Computed values

rhombohedral Ga2O3(10-11)/monoclinic La2Si2O7(001)
functional: r²SCAN+rVV10
work of separation: 2.00 J/m²
shortest distance across: 1.80 Å
interface dipole: 0.48 eV

Fm-3m Pd(110) on F-43m GaAs(110)
functional: r²SCAN+rVV10
remark: this method failed a lab check: work of separation
work of separation: 2.94 J/m²

I41/amd Mo2N(001) on I4/m Ta4N5(001)
functional: r²SCAN+rVV10
work of separation: 4.31 J/m²
shortest distance across: 2.09 Å
contact potential: 0.85 eV

Na(110) on C-ended WC(0001) (tungsten carbide structure)
functional: r²SCAN+rVV10
work of separation: 2.11 J/m²
work of adhesion (at most twice the metal's surface energy): 0.53 J/m²
contact angle: 0 degrees
spacing: 1.80 Å

cubic RuSi(110)/tetragonal AlInP2(112) [zincblende (110)]
functional: r²SCAN+rVV10
work of separation: 1.86 J/m²
shortest distance across: 2.17 Å
interface dipole: 0.42 eV

tetragonal NbP(103)/cubic C(100)
functional: r²SCAN+rVV10
remark: this method failed a lab check: work of separation
work of separation: 2.80 J/m²

P-3m1 Ti2O(10-10) on I4/mmm La2BiO2(103)
functional: r²SCAN+rVV10
work of separation: 2.43 J/m²
shortest distance across: 1.87 Å
contact potential: 0.15 eV

tetragonal Cr5B3(101)/hexagonal Pt2B(10-10)
functional: r²SCAN+rVV10
work of separation: 4.49 J/m²
shortest distance across: 1.85 Å
contact potential: -0.95 eV

F-43m ZnS(110) on F-43m GaN(110)
functional: r²SCAN+rVV10
work of separation: 0.93 J/m²
shortest distance across: 2.03 Å
interface dipole: 0.45 eV

P4/mbm Hf3Ge2(110) on Pm-3m RuAl(110)
functional: r²SCAN+rVV10
work of separation: 4.22 J/m²
shortest distance across: 2.36 Å
contact potential: -0.42 eV

hexagonal Ti2InN(0001)/monoclinic TaSe3(10-1)
functional: r²SCAN+rVV10
work of separation: 2.57 J/m²
shortest distance across: 2.36 Å
contact potential: -0.39 eV

cubic TiTc(100)/cubic TaC(100)
functional: r²SCAN+rVV10
work of separation: 6.02 J/m²
shortest distance across: 2.02 Å
contact potential: 0.46 eV

cubic GdSb(100)/cubic Ag2MoO4(110)
functional: r²SCAN+rVV10
remark: this method failed a lab check: work of separation
work of separation: 1.45 J/m²

rhombohedral Ga2O3(01-12)/cubic SrO(100)
functional: r²SCAN+rVV10
work of separation: 2.34 J/m²
shortest distance across: 2.03 Å
interface dipole: 2.98 eV

W(110) on VC(001) (rock salt structure)
functional: r²SCAN+rVV10
work of separation: 4.37 J/m²
work of adhesion (at most twice the metal's surface energy): 4.37 J/m²
contact angle: 83 degrees
spacing: 1.47 Å

tetragonal HfSiS(001)/tetragonal AgGaS2(103)
functional: r²SCAN+rVV10
remark: this method failed a lab check: work of separation
work of separation: 0.37 J/m²